Within vdW-DF-cx, TiRuPtAl (P4mm, no. 99) is found to have a formation energy per atom of -0.9 eV/atom.

LiAgSe (Cmme) was studied in DFT-r2SCAN, where its formation energy per atom equals -0.8 eV/atom.

KHg2GaSe4 (I-4, no. 82) was studied in DFT-PBEsol, where its formation energy per atom equals -0.4 eV/atom.

La2Ti4Pd3Rh (Amm2) was studied in DFT-HSE06, where its formation energy per atom equals -0.6 eV/atom.

Within DFT (LDA), GaAlNP (P-4m2, no. 115) is found to have a formation energy per atom of -0.6 eV/atom.

Ti4RuAg (P4/mmm, no. 123) was studied in DFT-PBEsol, where its formation energy per atom equals -0.3 eV/atom.

LaZnAl (C2/m, no. 12) was studied in vdW-DF2 (remark: doubtful: it includes the strain energy of another functional's geometry), where its formation energy per atom equals -0.4 eV/atom.

TlCu2InCl6 (R-3, no. 148) was studied in DFT-r2SCAN, where its formation energy per atom equals -1.0 eV/atom.

NbNi5 (Cmmm, no. 65) was studied in DFT-HSE06, where its formation energy per atom equals -0.1 eV/atom.

PTaO4 (Amm2, no. 38) was studied in DFT-PBEsol, where its formation energy per atom equals -2.2 eV/atom.

Within SevenNet-l3i5+D3(BJ) (machine-learned potential), AgSnCl3 (P1, no. 1) is found to have a formation energy per atom of -0.8 eV/atom.

Hf2SnS3Se3 (P3m1, no. 156) was studied in r²SCAN+rVV10, where its formation energy per atom equals -1.3 eV/atom.